According to DFT (r2SCAN), InBa<sub>4</sub>SbO<sub>8</sub> (space group Cmmm) has an elongation ratio of the Wulff shape of 1, a degree of flatness of the equilibrium particle shape of 1.466, a fractional area of the dominant set of symmetry-equivalent faces on the Wulff polyhedron of 41 %, an average surface energy of the equilibrium crystal shape of 0.80 J m-2, an energy of formation of a 5 nm nanocrystal of -2.451 eV/atom and a degree of sphericity of the equilibrium crystal habit of 0.88. At the DFT (r2SCAN) level, a (111)-oriented Ga<sub>3</sub>Zn<sub>2</sub>Tb<sub>2</sub> surface (space group Cmcm) shows a work function Φ of 3.78 eV.